Simulation summary

Task: estimate the transition-state theory on ωB97M-V//r²SCAN+rVV10 result for the reaction O-H* + Ti(NMe2)4 → O-Ti(NMe2)3* + HNMe2 (Ti(NMe2)4 = tetrakis(dimethylamido)titanium) on amorphous SiO2 with 4.1 OH per nm² (1.45 nm² cell, gas at 10 Pa) (remark: r2SCAN+rVV10 missed its lab check on sticking probabilities; a higher saddle may lie on the way; an unconfirmed saddle; one patch of a glass that a learned potential made; the saddle may be that of another motion; the slab has a lower form; with estimated vibrations).
Answer: log10 of the rate constant from the adsorbed state in s⁻¹ at 250 °C 10.8, log10 kr (reverse reaction, kr in s⁻¹) at 250 °C 9.7 and log10 γ (γ = reaction probability per collision) at 250 °C 0.0